| formula | symmetry | case | method | calculated band gap [eV] |
|---|---|---|---|---|
| RhC6N6H3 | P-31m, no. 162 | +2.4% biaxial strain in the (0001) plane | Hartree-Fock | 15.59 |
| SnCuO2 | C2/m, no. 12 | -3% biaxial strain in the (010) plane | HSE06+D3(BJ) | 1.87 |
| MgV2O5 | Cmcm | +3.38% shear strain between [001] and [100] | DFT (r2SCAN) | 1.24 |
| Bi3Sn2Au6Sb | Amm2, no. 38 | - | DFT (r2SCAN) | 0.00 |
| GaIn2Se2S | P3m1, no. 156 | - | PBEsol+D3(BJ) | 0.55 |
| WSCl4 | P-1, no. 2 | - | HSE06+D3(BJ) | 2.78 |
| InSeI | P3m1, no. 156 | - | WC | 1.40 |
| C14H14N4O6 | P-1, no. 2 | - | TPSSh | 2.97 |